First-principles data

[r2SCAN+rVV10] CoFe6Si (P4/mmm), point defect V_Si^{0}, 32-atom cell, from the pure elements (remark: doubtful: it includes the strain energy of another functional's geometry): formation energy = 2.93 eV
[DFT (r2SCAN)] vanadium diselenide, point defect v_Se^{0} in a sheet, 36-atom cell, V-rich (remark: doubtful: it includes the strain energy of another functional's geometry): formation energy = 1.28 eV
[r2SCAN+D3(BJ)-ATM] ZnCdLa2As2O2 (P-4m2), point defect As_Zn^{0}, 32-atom cell, from the pure elements (remark: doubtful: it includes the strain energy of another functional's geometry): formation energy = 2.52 eV
[DFT (PBEsol)] FeMnCaGe2 (I-4m2), point defect Ge_Fe^{0}, 25-atom cell, from the pure elements: formation energy = 0.87 eV
[PET-OMat-S (machine-learned potential)] C15b-type InCu4Yb, point defect V_Yb^{0}, 24-atom cell, from the pure elements: formation energy = 2.51 eV
[DFT (PBEsol)] Ba2Pd4SnSb3 (P-4m2), neutral Sb vacancy (4-fold site), 30-atom cell, from the pure elements: formation energy = 2.12 eV
[PET-MAD-S 1.6 (machine-learned potential)] Cu2Pt3 (P4/m), point defect V_Pt^{0} (next to 6 Cu and 6 Pt), 30-atom cell, Pt-rich: formation energy = 1.36 eV
[hybrid DFT (HSE06)] ZrHf5C3N3 (Amm2), point defect V_C^{0} (next to 6 Hf), 24-atom cell, from the pure elements (remark: doubtful: it includes the strain energy of another functional's geometry): formation energy = 1.98 eV
[PET-OMat-S (machine-learned potential)] ZrHfCa2Sb4 (P2/m), point defect Hf_Ca^{0} (site 1 of 2), 32-atom cell, from the pure elements: formation energy = 1.51 eV
[SevenNet-0 (machine-learned potential)] LuLiRb2Cl6 (Fm-3m), point defect V_Li^{0}, 40-atom cell, from the pure elements: formation energy = 2.85 eV
[DFT (PBEsol)] BN (F-43m), neutral F interstitial, 54-atom cell, B-rich: formation energy = 9.79 eV
[DFT (r2SCAN)] kononovite (MgNaSO4F), point defect V_S^{0}, 32-atom cell, from the pure elements: formation energy = 14.37 eV